binary-encounter-Bethe (BEB) theory on Hartree-Fock orbitals with an ωB97M-V threshold run on gaseous GaO2, name: gallium dioxide (remark: not checked against measurements) finished: electron-impact ionisation rate coefficient for Maxwellian electrons at kT = 2 eV = 8.1e-17 m³/s, electron-impact ionisation rate coefficient for Maxwellian electrons at kT = 3 eV = 7.8e-16 m³/s, electron-impact ionisation rate coefficient for Maxwellian electrons at kT = 5 eV = 5.7e-15 m³/s, electron-impact ionisation rate coefficient for Maxwellian electrons at kT = 10 eV = 3.2e-14 m³/s
binary-encounter-Bethe (BEB) theory on Hartree-Fock orbitals with an ωB97M-V threshold run on gaseous OEt, name: ethoxyl radical (remark: not checked against measurements; a structure keeps a stray imaginary mode) finished: electron-impact ionisation rate coefficient for Maxwellian electrons at kT = 2 eV = 6.3e-17 m³/s, electron-impact ionisation rate coefficient for Maxwellian electrons at kT = 3 eV = 6.7e-16 m³/s, electron-impact ionisation rate coefficient for Maxwellian electrons at kT = 5 eV = 5.6e-15 m³/s, electron-impact ionisation rate coefficient for Maxwellian electrons at kT = 10 eV = 3.6e-14 m³/s
binary-encounter-Bethe (BEB) theory on Hartree-Fock orbitals with an ωB97M-V threshold run on gaseous AgCl(PH3), name: chloro(phosphine)silver (remark: not checked against measurements; Hartree-Fock's electronic state may differ from DFT's) finished: electron-impact ionisation rate coefficient for Maxwellian electrons at kT = 2 eV = 5.2e-16 m³/s, electron-impact ionisation rate coefficient for Maxwellian electrons at kT = 3 eV = 3.7e-15 m³/s, electron-impact ionisation rate coefficient for Maxwellian electrons at kT = 5 eV = 2.1e-14 m³/s, electron-impact ionisation rate coefficient for Maxwellian electrons at kT = 10 eV = 9.8e-14 m³/s
binary-encounter-Bethe (BEB) theory on Hartree-Fock orbitals with an ωB97M-V threshold run on gaseous SeCl2, name: selenium dichloride (remark: not checked against measurements) finished: electron-impact ionisation rate coefficient for Maxwellian electrons at kT = 2 eV = 3e-16 m³/s, electron-impact ionisation rate coefficient for Maxwellian electrons at kT = 3 eV = 2.3e-15 m³/s, electron-impact ionisation rate coefficient for Maxwellian electrons at kT = 5 eV = 1.5e-14 m³/s, electron-impact ionisation rate coefficient for Maxwellian electrons at kT = 10 eV = 7.4e-14 m³/s
binary-encounter-Bethe (BEB) theory on Hartree-Fock orbitals with an ωB97M-V threshold run on gaseous Ru(allyl)I(CO)3, name: (allyl)tricarbonyliodoruthenium (remark: not checked against measurements; Hartree-Fock's electronic state may differ from DFT's) finished: electron-impact ionisation rate coefficient for Maxwellian electrons at kT = 2 eV = 1.4e-15 m³/s, electron-impact ionisation rate coefficient for Maxwellian electrons at kT = 3 eV = 8.2e-15 m³/s, electron-impact ionisation rate coefficient for Maxwellian electrons at kT = 5 eV = 4.1e-14 m³/s, electron-impact ionisation rate coefficient for Maxwellian electrons at kT = 10 eV = 1.8e-13 m³/s
binary-encounter-Bethe (BEB) theory on Hartree-Fock orbitals with an ωB97M-V threshold run on gaseous PH3, name: phosphine (remark: not checked against measurements) finished: electron-impact ionisation rate coefficient for Maxwellian electrons at kT = 2 eV = 1.4e-16 m³/s, electron-impact ionisation rate coefficient for Maxwellian electrons at kT = 3 eV = 1.2e-15 m³/s, electron-impact ionisation rate coefficient for Maxwellian electrons at kT = 5 eV = 7.6e-15 m³/s, electron-impact ionisation rate coefficient for Maxwellian electrons at kT = 10 eV = 3.8e-14 m³/s
binary-encounter-Bethe (BEB) theory on Hartree-Fock orbitals with an ωB97M-V threshold run on gaseous IrF5, name: iridium pentafluoride (remark: not checked against measurements; its ionization threshold is unsure; Hartree-Fock's electronic state may differ from DFT's) finished: electron-impact ionisation rate coefficient for Maxwellian electrons at kT = 2 eV = 1.1e-17 m³/s, electron-impact ionisation rate coefficient for Maxwellian electrons at kT = 3 eV = 2e-16 m³/s, electron-impact ionisation rate coefficient for Maxwellian electrons at kT = 5 eV = 2.8e-15 m³/s, electron-impact ionisation rate coefficient for Maxwellian electrons at kT = 10 eV = 2.7e-14 m³/s
binary-encounter-Bethe (BEB) theory on Hartree-Fock orbitals with an ωB97M-V threshold run on gaseous La(CF3)2, name: bis(trifluoromethyl)lanthanum (remark: not checked against measurements; Hartree-Fock's electronic state may differ from DFT's) finished: electron-impact ionisation rate coefficient for Maxwellian electrons at kT = 2 eV = 1.6e-15 m³/s, electron-impact ionisation rate coefficient for Maxwellian electrons at kT = 3 eV = 5.9e-15 m³/s, electron-impact ionisation rate coefficient for Maxwellian electrons at kT = 5 eV = 2.2e-14 m³/s, electron-impact ionisation rate coefficient for Maxwellian electrons at kT = 10 eV = 8.5e-14 m³/s
binary-encounter-Bethe (BEB) theory on Hartree-Fock orbitals with an ωB97M-V threshold run on gaseous SiH(OEt)3, name: triethoxysilane (remark: not checked against measurements) finished: electron-impact ionisation rate coefficient for Maxwellian electrons at kT = 2 eV = 2.8e-16 m³/s, electron-impact ionisation rate coefficient for Maxwellian electrons at kT = 3 eV = 2.8e-15 m³/s, electron-impact ionisation rate coefficient for Maxwellian electrons at kT = 5 eV = 2.2e-14 m³/s, electron-impact ionisation rate coefficient for Maxwellian electrons at kT = 10 eV = 1.3e-13 m³/s
binary-encounter-Bethe (BEB) theory on Hartree-Fock orbitals with an ωB97M-V threshold run on gaseous HfCp2(OMe), name: bis(cyclopentadienyl)(methoxo)hafnium (remark: not checked against measurements; Hartree-Fock's electronic state may differ from DFT's) finished: electron-impact ionisation rate coefficient for Maxwellian electrons at kT = 2 eV = 2.6e-15 m³/s, electron-impact ionisation rate coefficient for Maxwellian electrons at kT = 3 eV = 1.2e-14 m³/s, electron-impact ionisation rate coefficient for Maxwellian electrons at kT = 5 eV = 5.5e-14 m³/s, electron-impact ionisation rate coefficient for Maxwellian electrons at kT = 10 eV = 2.3e-13 m³/s
binary-encounter-Bethe (BEB) theory on Hartree-Fock orbitals with an ωB97M-V threshold run on gaseous MoO2ClBr, name: bromochlorodioxomolybdenum (remark: not checked against measurements; Hartree-Fock's electronic state may differ from DFT's) finished: electron-impact ionisation rate coefficient for Maxwellian electrons at kT = 2 eV = 1.5e-16 m³/s, electron-impact ionisation rate coefficient for Maxwellian electrons at kT = 3 eV = 1.6e-15 m³/s, electron-impact ionisation rate coefficient for Maxwellian electrons at kT = 5 eV = 1.3e-14 m³/s, electron-impact ionisation rate coefficient for Maxwellian electrons at kT = 10 eV = 7.6e-14 m³/s
binary-encounter-Bethe (BEB) theory on Hartree-Fock orbitals with an ωB97M-V threshold run on gaseous ZnMe(SMe), name: (methanethiolato)(methyl)zinc (remark: not checked against measurements) finished: electron-impact ionisation rate coefficient for Maxwellian electrons at kT = 2 eV = 5.5e-16 m³/s, electron-impact ionisation rate coefficient for Maxwellian electrons at kT = 3 eV = 3.7e-15 m³/s, electron-impact ionisation rate coefficient for Maxwellian electrons at kT = 5 eV = 2.1e-14 m³/s, electron-impact ionisation rate coefficient for Maxwellian electrons at kT = 10 eV = 9.6e-14 m³/s
binary-encounter-Bethe (BEB) theory on Hartree-Fock orbitals with an ωB97M-V threshold run on gaseous NbF4(NCO), name: tetrafluoro(isocyanato)niobium (remark: not checked against measurements; Hartree-Fock's electronic state may differ from DFT's) finished: electron-impact ionisation rate coefficient for Maxwellian electrons at kT = 2 eV = 3.2e-17 m³/s, electron-impact ionisation rate coefficient for Maxwellian electrons at kT = 3 eV = 4.5e-16 m³/s, electron-impact ionisation rate coefficient for Maxwellian electrons at kT = 5 eV = 4.9e-15 m³/s, electron-impact ionisation rate coefficient for Maxwellian electrons at kT = 10 eV = 4e-14 m³/s
binary-encounter-Bethe (BEB) theory on Hartree-Fock orbitals with an ωB97M-V threshold run on gaseous BCl2(O2CH), name: dichloro(formato)borane (remark: not checked against measurements) finished: electron-impact ionisation rate coefficient for Maxwellian electrons at kT = 2 eV = 1.1e-16 m³/s, electron-impact ionisation rate coefficient for Maxwellian electrons at kT = 3 eV = 1.2e-15 m³/s, electron-impact ionisation rate coefficient for Maxwellian electrons at kT = 5 eV = 1e-14 m³/s, electron-impact ionisation rate coefficient for Maxwellian electrons at kT = 10 eV = 6.4e-14 m³/s
binary-encounter-Bethe (BEB) theory on Hartree-Fock orbitals with an ωB97M-V threshold run on gaseous CHCl, name: chloromethylene (remark: not checked against measurements; a ground state's spin is unsure) finished: electron-impact ionisation rate coefficient for Maxwellian electrons at kT = 2 eV = 1.5e-16 m³/s, electron-impact ionisation rate coefficient for Maxwellian electrons at kT = 3 eV = 1.2e-15 m³/s, electron-impact ionisation rate coefficient for Maxwellian electrons at kT = 5 eV = 7.5e-15 m³/s, electron-impact ionisation rate coefficient for Maxwellian electrons at kT = 10 eV = 3.8e-14 m³/s
binary-encounter-Bethe (BEB) theory on Hartree-Fock orbitals with an ωB97M-V threshold run on gaseous Zr(OiPr)2, name: diisopropoxozirconium (remark: not checked against measurements; Hartree-Fock's electronic state may differ from DFT's; a ground state's spin is unsure; spin-contaminated) finished: electron-impact ionisation rate coefficient for Maxwellian electrons at kT = 2 eV = 3.1e-15 m³/s, electron-impact ionisation rate coefficient for Maxwellian electrons at kT = 3 eV = 1.2e-14 m³/s, electron-impact ionisation rate coefficient for Maxwellian electrons at kT = 5 eV = 4.7e-14 m³/s, electron-impact ionisation rate coefficient for Maxwellian electrons at kT = 10 eV = 1.9e-13 m³/s
binary-encounter-Bethe (BEB) theory on Hartree-Fock orbitals with an ωB97M-V threshold run on gaseous Ga(SH), name: (sulfanyl)gallium (remark: not checked against measurements) finished: electron-impact ionisation rate coefficient for Maxwellian electrons at kT = 2 eV = 5e-16 m³/s, electron-impact ionisation rate coefficient for Maxwellian electrons at kT = 3 eV = 3.2e-15 m³/s, electron-impact ionisation rate coefficient for Maxwellian electrons at kT = 5 eV = 1.7e-14 m³/s, electron-impact ionisation rate coefficient for Maxwellian electrons at kT = 10 eV = 6.9e-14 m³/s
binary-encounter-Bethe (BEB) theory on Hartree-Fock orbitals with an ωB97M-V threshold run on gaseous Zn(CF3)2, name: bis(trifluoromethyl)zinc (remark: not checked against measurements) finished: electron-impact ionisation rate coefficient for Maxwellian electrons at kT = 2 eV = 4.3e-17 m³/s, electron-impact ionisation rate coefficient for Maxwellian electrons at kT = 3 eV = 5e-16 m³/s, electron-impact ionisation rate coefficient for Maxwellian electrons at kT = 5 eV = 4.9e-15 m³/s, electron-impact ionisation rate coefficient for Maxwellian electrons at kT = 10 eV = 3.9e-14 m³/s
binary-encounter-Bethe (BEB) theory on Hartree-Fock orbitals with an ωB97M-V threshold run on gaseous ZrOI, name: iodooxozirconium (remark: not checked against measurements; Hartree-Fock's electronic state may differ from DFT's) finished: electron-impact ionisation rate coefficient for Maxwellian electrons at kT = 2 eV = 9.4e-16 m³/s, electron-impact ionisation rate coefficient for Maxwellian electrons at kT = 3 eV = 5.5e-15 m³/s, electron-impact ionisation rate coefficient for Maxwellian electrons at kT = 5 eV = 2.7e-14 m³/s, electron-impact ionisation rate coefficient for Maxwellian electrons at kT = 10 eV = 1.1e-13 m³/s
binary-encounter-Bethe (BEB) theory on Hartree-Fock orbitals with an ωB97M-V threshold run on gaseous Rh(EtCp)(cod), name: (1,5-cyclooctadiene)(ethylcyclopentadienyl)rhodium (remark: not checked against measurements; Hartree-Fock's electronic state may differ from DFT's) finished: electron-impact ionisation rate coefficient for Maxwellian electrons at kT = 2 eV = 1.7e-15 m³/s, electron-impact ionisation rate coefficient for Maxwellian electrons at kT = 3 eV = 1e-14 m³/s, electron-impact ionisation rate coefficient for Maxwellian electrons at kT = 5 eV = 5.8e-14 m³/s, electron-impact ionisation rate coefficient for Maxwellian electrons at kT = 10 eV = 2.8e-13 m³/s
binary-encounter-Bethe (BEB) theory on Hartree-Fock orbitals with an ωB97M-V threshold run on gaseous GaMe2(OSiH3), name: dimethyl(siloxo)gallium (remark: not checked against measurements) finished: electron-impact ionisation rate coefficient for Maxwellian electrons at kT = 2 eV = 2.3e-16 m³/s, electron-impact ionisation rate coefficient for Maxwellian electrons at kT = 3 eV = 2.2e-15 m³/s, electron-impact ionisation rate coefficient for Maxwellian electrons at kT = 5 eV = 1.6e-14 m³/s, electron-impact ionisation rate coefficient for Maxwellian electrons at kT = 10 eV = 9e-14 m³/s
binary-encounter-Bethe (BEB) theory on Hartree-Fock orbitals with an ωB97M-V threshold run on gaseous TiCp(OMe)3, name: (cyclopentadienyl)trimethoxotitanium (remark: not checked against measurements; Hartree-Fock's electronic state may differ from DFT's) finished: electron-impact ionisation rate coefficient for Maxwellian electrons at kT = 2 eV = 5.9e-16 m³/s, electron-impact ionisation rate coefficient for Maxwellian electrons at kT = 3 eV = 4.5e-15 m³/s, electron-impact ionisation rate coefficient for Maxwellian electrons at kT = 5 eV = 3e-14 m³/s, electron-impact ionisation rate coefficient for Maxwellian electrons at kT = 10 eV = 1.6e-13 m³/s
binary-encounter-Bethe (BEB) theory on Hartree-Fock orbitals with an ωB97M-V threshold run on gaseous CO, name: carbon monoxide (remark: not checked against measurements) finished: electron-impact ionisation rate coefficient for Maxwellian electrons at kT = 2 eV = 8.4e-18 m³/s, electron-impact ionisation rate coefficient for Maxwellian electrons at kT = 3 eV = 1.4e-16 m³/s, electron-impact ionisation rate coefficient for Maxwellian electrons at kT = 5 eV = 1.5e-15 m³/s, electron-impact ionisation rate coefficient for Maxwellian electrons at kT = 10 eV = 1.2e-14 m³/s
binary-encounter-Bethe (BEB) theory on Hartree-Fock orbitals with an ωB97M-V threshold run on gaseous tBuCl, name: tert-butyl chloride (remark: not checked against measurements) finished: electron-impact ionisation rate coefficient for Maxwellian electrons at kT = 2 eV = 2.3e-16 m³/s, electron-impact ionisation rate coefficient for Maxwellian electrons at kT = 3 eV = 2.1e-15 m³/s, electron-impact ionisation rate coefficient for Maxwellian electrons at kT = 5 eV = 1.6e-14 m³/s, electron-impact ionisation rate coefficient for Maxwellian electrons at kT = 10 eV = 8.9e-14 m³/s